DFT results

(100) VTiGe2Si2 surface (C2), 8.3 Å film
functional: revPBE
density of states within about 0.2 eV of the Fermi level: 0.635 states/eV per atom